DFT results

[HSE06 ΔSCF on r2SCAN geometries] glassy InGaZnO₄, Ga atom (neighbours O at 1.86, 1.89, 1.92, 1.93 and 2.00 Å; nearest metal In at 2.94 Å), quenched structure 7, no defects (remark: not checked against measurements; a learned potential made the glass): Ga 2p core-level binding energy shift relative to the Ga average in the defect-free film = -0.28 eV